When a Mn-on-Al substitution in hexagonal AlB2 (aluminum diboride) in P6/mmm (1-in-24 replacement) is calculated with HSE06, the density of states within about 0.4 eV of the Fermi level is 0.111 states/eV per atom, the spin polarisation near the Fermi level is -1.61 %, the net spin moment of the cell is 3.957 μB and the largest spin moment on one atom is 3.968 μB.